| formula | space group | case | functional | remark | result | experiment |
|---|---|---|---|---|---|---|
| Zn2MgTe3 | P3m1 | at 2 GPa | DFT (PBE) | - | average volume per atom 29.7 Å³/atom | - |
| AlGa3SbAs3 | Cm | - | AM05 | - | direction-averaged hole mass mh (harmonic mean) 0.076 m0 | - |
| Nb5TaN6 | P-6m2 | -1.2% biaxial strain in the (0001) plane | MACE-MPA-0 (machine-learned potential) | - | average volume per atom 10.7 Å³/atom | - |
| Pt3Fe | P4/mmm | - | DFT (PBE) | - | N(E) within ~0.4 eV of EF 0.949 states/eV per atom; maximum atom-resolved spin moment 3.246 μ_B | Pt3Fe (phase not stated): ordered moment 3.3 μB (for Fe) |
| Bi2Mg2Ba | P-3m1 | +1.5% biaxial strain in the (0001) plane | PET-OMAD-S+D3(BJ) (machine-learned potential) | without LO-TO splitting | top zone-centre optical mode 225 1/cm | - |
| Ru5Si3 | P63/mcm | - | DFT (PBEsol) | doubtful: it includes the strain energy of another functional's geometry | ΔEf -0.43 eV per atom | - |
| Nb3Ta2ZrN6 | C2/m | - | DFT (PBEsol) | - | average volume per atom 10.8 Å³/atom | - |
| Lu2Sc6CN | Fm-3m | - | PET-OMat-S (machine-learned potential) | - | ΔEf -0.35 eV per atom | - |
| BaFe2TiO6 | R3 | -1% uniaxial strain along [0001] | SCAN | - | theoretical min. direct gap 1.563 eV | - |
| LaLuS3 | C2/m | - | r2SCAN meta-GGA | doubtful | effective mass of electrons 0.68 m0 | - |
| ordered MoS0.5Se1.5 | - | nanosheet | r2SCAN meta-GGA | - | mean 2D Young's modulus 115.3 N/m | - |
| SnLi2TeO6 | R3 | - | DFT (PBE) | - | lowest Γ-point phonon frequency excluding acoustic modes (imaginary reported as negative) 181.1 1/cm; orientationally averaged electronic relative permittivity εr,∞ 4.437; directionally averaged long-wavelength refractive index 2.106 | - |
| Sc2GeTiO7 | Cm | on the lattice of Sc2GeSiO7 | r2SCAN meta-GGA | - | average nearest-neighbour interatomic distance 1.809 angstrom; ⟨dNN⟩ (Ti site, 4-fold coordination) 1.807 angstrom | - |
| InAl2AsSb2 | P3m1 | on the lattice of GaAl2AsSb2 | DFT (PBE) | - | bulk modulus K 64 GPa | - |
| HfVO4 | Pmn21 | - | DFT (PBEsol) | - | N(E) within ~0.4 eV of EF 0.419 states/eV per atom; maximum atom-resolved spin moment 0.984 μ_B; total-energy difference E − E_I-4m2 -1.53 meV/atom | - |
| NiCdO2 | R-3m | - | LDA (VWN) | - | magnetization M 0.49 μB per atom | - |